Calculations on the gas-phase reaction Hf(MeCp)2(CH3)2 + Si(NH2)4 → Hf(MeCp)(CH3)2(NH2) + Si(NH2)3(cyclo[C(CH3)CHCHCHCH]) (second reactant: a molecular model of an amino group; surface modeled: silicon nitride) with transition-state theory with Eckart tunneling on r²SCAN-D4//ωB97X-D3(BJ) (remark: not checked against measurements; another of the model's groups binds in the highest saddle, which may lie too low) yield a log10 of the bimolecular rate constant in cm³/(molecule·s) at 100 °C (high-pressure limit) of -39.9, a log10 of the bimolecular rate constant in cm³/(molecule·s) at 200 °C (high-pressure limit) of -34.9, a log10 of the bimolecular rate constant in cm³/(molecule·s) at 300 °C (high-pressure limit) of -31.7 and a log10 of the bimolecular rate constant in cm³/(molecule·s) at 400 °C (high-pressure limit) of -29.4. Calculations on the gas-phase protolysis Al(CH3)2Cl + CH3CH2OH → Al(CH3CH2O)(CH3)Cl + CH4 with transition-state theory with Eckart tunneling on PW6B95-D3(BJ)//ωB97X-D3(BJ) (remark: the same calculation in ωB97M-V missed its lab check on rates; overstated, as the saddle lies below the reactants) yield a log10 of the bimolecular rate constant in cm³/(molecule·s) at 100 °C (high-pressure limit) of -12.2, a log10 of the bimolecular rate constant in cm³/(molecule·s) at 200 °C (high-pressure limit) of -12.8, a log10 of the bimolecular rate constant in cm³/(molecule·s) at 300 °C (high-pressure limit) of -13.2 and a log10 of the bimolecular rate constant in cm³/(molecule·s) at 400 °C (high-pressure limit) of -13.4. With transition-state theory with Eckart tunneling on ωB97M-V//ωB97X-D3(BJ), we obtain for the gas-phase silylation WH2Cp2 + Si2Cl6 → WH(SiCl3)Cp2 + SiHCl3 (remark: not checked against measurements; part of the path wasn't followed, so the barrier may be higher) a log10 of the bimolecular rate constant in cm³/(molecule·s) at 100 °C (high-pressure limit) of -27.0, a log10 of the bimolecular rate constant in cm³/(molecule·s) at 200 °C (high-pressure limit) of -24.7, a log10 of the bimolecular rate constant in cm³/(molecule·s) at 300 °C (high-pressure limit) of -23.2 and a log10 of the bimolecular rate constant in cm³/(molecule·s) at 400 °C (high-pressure limit) of -22.1. Calculations on the protonolysis reaction SiHI₂OCH₃(g) + CH₃OH(g) → SiI₂(OCH₃)₂(g) + H₂(g) with transition-state theory with Eckart tunneling on CCSD(T)//ωB97X-D3(BJ) (remark: the same calculation in ωB97M-V missed its lab check on rates; its basis overbinds saddles with such heavy atoms, so the barrier is probably too low) yield a log10 of the bimolecular rate constant in cm³/(molecule·s) at 100 °C (high-pressure limit) of -30.4, a log10 of the bimolecular rate constant in cm³/(molecule·s) at 200 °C (high-pressure limit) of -27.2, a log10 of the bimolecular rate constant in cm³/(molecule·s) at 300 °C (high-pressure limit) of -25.1 and a log10 of the bimolecular rate constant in cm³/(molecule·s) at 400 °C (high-pressure limit) of -23.6.